MACE-MPA-0 (machine-learned potential) run on La3Ru [Pnma], Co substituting for Ru, 1 in 8 finished: substitution energy = 0.50 eV
vdW-DF2 run on Mo3S3Se2Te [No. 156], P atom occupying a Te lattice site, 1 out of 4 finished: substitution energy = -0.23 eV
SCAN+rVV10 run on ordered YOBr0.5I0.5 [No. 99], Te atom occupying a Br lattice site, 1 out of 4 (remark: doubtful: it includes the strain energy of another functional's geometry) finished: substitution energy = 3.05 eV
HSE06 run on ordered SrSi0.25Ge0.75 [No. 25], Al atom occupying a Ge lattice site (site 1 of 3), 1 out of 12 finished: substitution energy = 0.57 eV
SOGGA run on ordered In0.625Ga0.375P0.5As0.5 [No. 160], Si atom occupying a P lattice site (site 3 of 4), 1 out of 12 (remark: doubtful: it includes the strain energy of another functional's geometry) finished: substitution energy = 1.58 eV
rMS-RPBEl run on Al2GaCa2 [No. 12], Sn atom occupying a Ga lattice site, 1 out of 6 (remark: doubtful: it includes the strain energy of another functional's geometry) finished: substitution energy = -0.10 eV
PBEsol run on Ni2ZrSi2 [No. 139], Ga atom occupying a Ni lattice site, 1 out of 10 finished: substitution energy = 1.34 eV
rVV10 run on PtSn2VSe8 [No. 10], N atom occupying a Se lattice site (next to 1 Pt and 2 Sn), 1 out of 16 finished: substitution energy = 2.44 eV
r2SCAN+D3(BJ) run on Hf3S5Te [P3m1], As substituting for S (site 3 of 5), 1 in 20 finished: substitution energy = 2.78 eV
revTPSS run on Al2V3C [No. 213], Pb atom occupying an Al lattice site, 1 out of 8 (remark: doubtful: it includes the strain energy of another functional's geometry) finished: substitution energy = 2.43 eV
PET-MAD-S 1.6 (machine-learned potential) run on Pt3Zr5 [No. 193], Hf atom occupying a Zr lattice site (8-fold site), 1 out of 20 finished: substitution energy = -0.04 eV
r2SCAN run on Ga3RuMg2 [No. 166], Zn atom occupying a Ga lattice site, 1 out of 12 finished: substitution energy = -0.04 eV
HSE06 run on cubic barium zirconate, Ir atom occupying a Zr lattice site, 1 out of 8 (remark: doubtful: it includes the strain energy of another functional's geometry) finished: substitution energy = 8.97 eV
HSE06+D3(BJ) run on silicon ditelluride (SiTe2) [No. 15], In atom occupying a Si lattice site, 1 out of 12 finished: substitution energy = 0.16 eV
r2SCAN+D3(BJ) run on MoScCa2O6 [No. 12], vanadium atom occupying a Mo lattice site, 1 out of 4 (remark: doubtful: it includes the strain energy of another functional's geometry) finished: substitution energy = -1.88 eV
r2SCAN run on titanite-type CaGe2O5 [No. 15], Ir atom occupying a Ca lattice site, 1 out of 4 finished: substitution energy = 9.09 eV
r2SCAN run on β-zirconium monosilicide, Ga atom occupying a Si lattice site, 1 out of 12 finished: substitution energy = 0.26 eV
r2SCAN run on In2Zn [No. 225], Hg atom occupying an In lattice site, 1 out of 16 finished: substitution energy = 0.12 eV
HSE06 run on Ti2CN [No. 2], P atom occupying a C lattice site (site 1 of 2), 1 out of 6 finished: substitution energy = 2.15 eV
PBEsol run on AuV12Si3 [No. 47], Mn atom occupying a vanadium lattice site (site 4 of 5), 1 out of 24 finished: substitution energy = -0.18 eV
r2SCAN+rVV10 run on IrTiSi [No. 157], W atom occupying a Ti lattice site, 1 out of 9 finished: substitution energy = 2.24 eV
PBEsol run on Zn2MgO3 [No. 20], Ca atom occupying a Mg lattice site, 1 out of 8 finished: substitution energy = -0.20 eV
LDA run on GaIn6As7 [No. 8], Sn atom occupying an In lattice site (site 6 of 6), 1 out of 18 (remark: doubtful: it includes the strain energy of another functional's geometry) finished: substitution energy = 0.64 eV
LDA run on NiSiP2 [No. 156], Sb atom occupying a Si lattice site, 1 out of 9 (remark: doubtful: it includes the strain energy of another functional's geometry) finished: substitution energy = 1.35 eV
HSE06 run on Ruddlesden-Popper Sr2TiO4 [I4/mmm], Ru substituting for Ti, 1 in 5 (remark: doubtful: it includes the strain energy of another functional's geometry) finished: substitution energy = 6.58 eV
r2SCAN+rVV10 run on ordered GeSb2Se1.5Te2.5 [No. 8], As atom occupying a Te lattice site (site 5 of 5), 1 out of 15 finished: substitution energy = 0.26 eV
LDA run on Ga5InP6 [No. 25], Cd atom occupying a Ga lattice site (site 3 of 3), 1 out of 10 (remark: doubtful: it includes the strain energy of another functional's geometry) finished: substitution energy = 1.55 eV
OFR2 run on 1T-niobium disulfide [No. 164], As atom occupying a S lattice site, 1 out of 18 (remark: doubtful: it includes the strain energy of another functional's geometry) finished: substitution energy = 1.56 eV
PBEsol run on BaW4O12 [Im-3m], Ti substituting for W, 1 in 8 (remark: doubtful) finished: substitution energy = -1.58 eV
PET-OMat-S (machine-learned potential) run on Sc5InN6 [P2/m], Sn substituting for Sc (site 3 of 3), 1 in 10 finished: substitution energy = 5.17 eV
rSCAN run on Bi3AsSe3 [No. 11], Te atom occupying a Se lattice site (site 1 of 3), 1 out of 12 (remark: doubtful: it includes the strain energy of another functional's geometry) finished: substitution energy = 0.27 eV
PET-OMat-S (machine-learned potential) run on Pd3Ni [C2/m], Co substituting for Ni, 1 in 8 finished: substitution energy = 0.01 eV